{"compound": "Ga4P2AsSb", "space_group": "Amm2, no. 38", "system": "-3% uniaxial strain along [100]", "method": "GFN1-xTB (tight binding)", "strain energy E_s [meV per atom]": 6.318, "σ (uniaxial, tension positive) [GPa]": -2.867}
{"compound": "indium gallium nitride InGaN2", "space_group": "Cm, no. 8", "system": "+5.4% shear strain between [100] and [010]", "method": "MACE-MPA-0 (machine-learned potential)", "strain energy E_s [meV per atom]": 7.072, "shear stress σ_s [GPa]": 3.091}
{"compound": "rutile germania", "space_group": "P42/mnm, no. 136", "system": "-3% uniaxial strain along [001]", "method": "PET-OMAD-S (machine-learned potential)", "strain energy E_s [meV per atom]": 11.64, "σ (uniaxial, tension positive) [GPa]": -13.38}
{"compound": "Zn6S2Se3Te", "space_group": "P3m1, no. 156", "system": "+4.5% shear strain between [0001] and [1-100]", "method": "PBEsol", "strain energy E_s [meV per atom]": 3.250, "shear stress σ_s [GPa]": 1.034}
{"compound": "titania", "space_group": "P3121, no. 152", "system": "+0.75% uniaxial strain along [0001]", "method": "MACE-MPA-0 (machine-learned potential)", "strain energy E_s [meV per atom]": 0.151, "σ (uniaxial, tension positive) [GPa]": 0.335}
{"compound": "calcite-type strontium carbonate", "system": "-1.5% uniaxial strain along [1-100]", "method": "PBEsol", "strain energy E_s [meV per atom]": 0.606, "σ (uniaxial, tension positive) [GPa]": -0.833}
{"compound": "B2 NiGa", "space_group": "Pm-3m, no. 221", "system": "-3% biaxial strain in the (110) plane", "method": "SevenNet-0 (machine-learned potential)", "strain energy E_s [meV per atom]": 14.22, "average in-plane stress (σ_xx + σ_yy)/2 (tensile > 0) [GPa]": -6.617}
{"compound": "indium aluminum antimonide In2AlSb3", "space_group": "P3m1, no. 156", "system": "+2% uniaxial strain along [11-20]", "method": "LAK", "strain energy E_s [meV per atom]": 2.875, "σ (uniaxial, tension positive) [GPa]": 1.323}
{"compound": "indium gallium aluminum phosphide InGaAlP3", "space_group": "P3m1, no. 156", "system": "+3% shear strain between [0001] and [11-20]", "method": "PET-OMAD-S (machine-learned potential)", "strain energy E_s [meV per atom]": 1.925, "shear stress σ_s [GPa]": 0.945}
{"compound": "PbSn2Se3", "space_group": "P-3m1", "system": "-3% uniaxial strain along [0001]", "method": "PBEsol", "strain energy E_s [meV per atom]": 3.580, "σ (uniaxial, tension positive) [GPa]": -1.365}
{"compound": "cubic ruthenium(VIII) oxide", "system": "+1.2% biaxial strain in the (111) plane", "method": "rev-vdW-DF2", "strain energy E_s [meV per atom]": -0.065, "average in-plane stress (σ_xx + σ_yy)/2 (tensile > 0) [GPa]": 0.277}
{"compound": "zirconium nickel phosphide Zr2NiP", "space_group": "P21/m, no. 11", "system": "+2.4% biaxial strain in the (001) plane", "method": "MACE-MPA-0 (machine-learned potential)", "strain energy E_s [meV per atom]": 14.44, "average in-plane stress (σ_xx + σ_yy)/2 (tensile > 0) [GPa]": 5.671}
{"compound": "Ga3AlAs4", "space_group": "Amm2", "system": "+4.5% shear strain between [100] and [010]", "method": "PBEsol", "strain energy E_s [meV per atom]": 4.137, "shear stress σ_s [GPa]": 1.288}
{"compound": "CuCo4AlSe8", "space_group": "F-43m", "system": "-1.5% uniaxial strain along [111]", "method": "MACE-MPA-0 (machine-learned potential)", "strain energy E_s [meV per atom]": 1.483, "σ (uniaxial, tension positive) [GPa]": -1.701}
{"compound": "Ti2N2O", "space_group": "Cmc21, no. 36", "system": "-1% uniaxial strain along [001]", "method": "SevenNet-0 (machine-learned potential)", "strain energy E_s [meV per atom]": 0.292, "σ (uniaxial, tension positive) [GPa]": -0.565}
{"compound": "titanium molybdenum nitride TiMoN2", "space_group": "P63/mmc, no. 194", "system": "+1% biaxial strain in the (0001) plane", "method": "PET-OMAD-S (machine-learned potential)", "strain energy E_s [meV per atom]": 3.651, "average in-plane stress (σ_xx + σ_yy)/2 (tensile > 0) [GPa]": 5.983}
{"compound": "magnesium cadmium telluride MgCd3Te4", "space_group": "P3m1, no. 156", "system": "+2% uniaxial strain along [11-20]", "method": "PBE", "strain energy E_s [meV per atom]": 1.490, "σ (uniaxial, tension positive) [GPa]": 0.707}
{"compound": "3C-silicon carbide", "system": "+2% biaxial strain in the (111) plane", "method": "r2SCAN", "strain energy E_s [meV per atom]": 14.56, "average in-plane stress (σ_xx + σ_yy)/2 (tensile > 0) [GPa]": 11.34}
{"compound": "Cd2SSe", "space_group": "P-4m2, no. 115", "system": "-1% uniaxial strain along [100]", "method": "Stillinger-Weber (force field)", "strain energy E_s [meV per atom]": 0.766, "σ (uniaxial, tension positive) [GPa]": -0.938}
{"compound": "copper chromium vanadium sulfide CuCr4VS8", "space_group": "F-43m, no. 216", "system": "-3% biaxial strain in the (001) plane", "method": "MACE-MPA-0 (machine-learned potential)", "remark": "not the ground state", "strain energy E_s [meV per atom]": 11.04, "average in-plane stress (σ_xx + σ_yy)/2 (tensile > 0) [GPa]": -3.424}
{"compound": "intermetallic Ru8CuAl7", "space_group": "I4/mmm, no. 139", "system": "+1.5% biaxial strain in the (001) plane, other dimensions held", "method": "r2SCAN", "remark": "doubtful", "strain energy E_s [meV per atom]": 8.975}
{"compound": "niobium molybdenum selenide Nb3MoSe8", "space_group": "Pmm2, no. 25", "system": "-3% biaxial strain in the (010) plane", "method": "PBE", "remark": "doubtful: it includes the strain energy of another functional's geometry", "strain energy E_s [meV per atom]": 29.17}
{"compound": "In4GaAs3Sb2", "space_group": "Cm, no. 8", "system": "-0.8% biaxial strain in the (010) plane", "method": "PET-OMAD-S+D3(BJ) (machine-learned potential)", "strain energy E_s [meV per atom]": 1.090, "average in-plane stress (σ_xx + σ_yy)/2 (tensile > 0) [GPa]": -0.777}
{"compound": "Ga2Al2SbPAs2", "space_group": "Aem2, no. 39", "system": "-4.5% biaxial strain in the (010) plane, other dimensions held", "method": "GFN1-xTB (tight binding)", "strain energy E_s [meV per atom]": 48.71, "average in-plane stress (σ_xx + σ_yy)/2 (tensile > 0) [GPa]": -8.073}